| compound | symmetry | system | functional | remark | lateral strain in the [11̄0] direction at 15% elongation [%] | lateral strain in the [11̄0] direction at 16.7% elongation [%] | lateral strain in the [11̄0] direction at 17.5% elongation [%] | lateral strain in the [11̄0] direction at 18.1% elongation [%] |
|---|---|---|---|---|---|---|---|---|
| InP | F4̄3m | ordered alloy with C on 1 of 8 In sites, neutral In7CP8 cell of symmetry R3m, in tension along [111], other stresses relaxed | DFT-r2SCAN | the cell distorts with no load, and only one orientation of that was followed | -2.0 | -1.9 | -1.8 | -1.8 |